amorphous InGaZnO4 of low density (5.53 g/cm³), O atom (of those within 4 Å) whose 1s level changes most at an O vacancy (charge +2) by r2SCAN ΔSCF (remark: not checked against measurements; a learned potential made the glass; without the cell's charged background, about 0.2 eV higher per unit of positive charge; some sites include a lasting rearrangement of the glass) → core-level O 1s binding-energy shift (relative to its element's mean in the defect-free film, mean over the 4 sites where it's bonded to 1 In, 1 Ga and 2 Zn) 0.44 eV
amorphous SiO2 with 4.1 Si-CH3 groups/nm², O atom (in a molecule with no bond to the surface; bonded to C and Si; one of 3 alike) of intact adsorbed SiPh(OMe)3, adsorbed at a surface density of 0.69 × 10¹⁴ per cm² by HSE06 ΔSCF on r2SCAN+rVV10 geometries (remark: not checked against measurements; one small patch, and a learned potential made the glass) → core-level O 1s binding-energy shift (relative to O bonded to C and Si in gaseous SiPh(OMe)3) -0.80 eV